{"compound": "C14H4S12", "space_group": "P-1", "system": "+3% uniaxial strain along [010]", "method": "r2SCAN+D3(BJ)", "remark": "doubtful: the cells may differ in a second way, such as a distortion that only some of them made, so their differences needn't come from the stated change", "hole mass (harmonic mean over directions) [m_e]": 1.436, "energy relative to the unstrained cell [meV/atom]": 1.368, "uniaxial stress, positive in tension [GPa]": 0.489}
{"compound": "GaBN2", "space_group": "Aem2", "system": "on the lattice of AlBN2", "method": "LDA", "remark": "doubtful", "hole mass (harmonic mean over directions) [m_e]": 1.093}
{"compound": "C14H18Ag2Cl4N2", "space_group": "C2/m", "method": "rVV10", "remark": "doubtful", "hole mass (harmonic mean over directions) [m_e]": 2.646}
{"compound": "Ca2MgSe3", "space_group": "Immm", "method": "SCAN+rVV10", "hole mass (harmonic mean over directions) [m_e]": 0.429}
{"compound": "CHN5O3", "space_group": "Cc", "method": "LDA", "remark": "doubtful", "hole mass (harmonic mean over directions) [m_e]": 4.249}
{"compound": "Al2 Cu4 In1 S4 Sc1 Se4", "space_group": "C2", "system": "+2% equibiaxial strain in (100)", "method": "PBEsol", "hole mass (harmonic mean over directions) [m_e]": 0.969, "energy relative to the unstrained cell [meV/atom]": 5.453, "mean in-plane stress, positive in tension [GPa]": 2.179}
{"compound": "Mg2ZrSiO6", "space_group": "R3", "method": "TPSS", "remark": "doubtful", "hole mass (harmonic mean over directions) [m_e]": 3.117}
{"compound": "Mo1 O6 Sr3", "space_group": "P21/c", "system": "+2% equibiaxial strain in (100)", "method": "PBEsol", "remark": "doubtful", "hole mass (harmonic mean over directions) [m_e]": 4.056}